DFT results

We ran PET-OMat-S (machine-learned potential) on CaIn2La (I4/mmm) and found that its energy of formation is -0.52 eV/atom.